[DFT (PBEsol)] (010) Hf2W2N5 surface (space group C2/m), film 8.5 angstroms in thickness: mean nearest-neighbor separation = 2.056 Å, slab thickness between the outermost nuclei = 6.697 Å, shortest interatomic distance d_min = 1.991 Å